According to band alignment (HSE06, as a correction to r²SCAN+rVV10), the (0001) face of WSeS in P-3m1 (remark: about 0.4 eV less on a face of like energy) has a lesser of the H₂ and O₂ evolution margins in neutral water at the lowest-energy facet with the HSE06 hybrid functional of -0.24 eV.
At the band alignment (HSE06, as a correction to r²SCAN+rVV10) level, the (0001) face of W₄Mo₅Se₆S₃₆ in P3 (against: water) (remark: about 0.3 eV less on a face of like energy) shows a lesser of the H₂ and O₂ evolution margins in neutral water at the lowest-energy facet with the HSE06 hybrid functional of 0.52 eV.
At the band alignment (HSE06, as a correction to r²SCAN+rVV10) level, the (001) face of Li₂CdSiSe₄ in I-42m (against: water) (remark: about 0.7 eV more on a face of like energy) shows a lesser of the H₂ and O₂ evolution margins in neutral water at the lowest-energy facet with the HSE06 hybrid functional of -0.07 eV.